Calculated properties

At the HSE06 level, CaNaAt3 (P6_3/mmc) (at 1 GPa) shows a calculated lowest direct bandgap of 2.390 eV.